DFT results

low-density amorphous InGaZnO4 (5.53 g/cm³), O atom (neighbours In at 2.07 Å (which has 6 O), In at 2.10 Å (5 O), In at 2.12 Å (5 O); 2.43 Å from the defect) at an O vacancy (charge +2; the missing O was bonded to 2 In, 1 Ga and 1 Zn; nearest metals Zn at 2.2 Å, In at 2.5 Å, In at 2.6 Å, Ga at 3.0 Å and Ga at 3.3 Å) / LAK on r²SCAN geometries (remark: such values missed their lab check; a learned potential made the glass; includes a lasting rearrangement of the glass) / C_Q(¹⁷O) 3.10 MHz / asymmetry η_Q of the quadrupole coupling tensor 0.54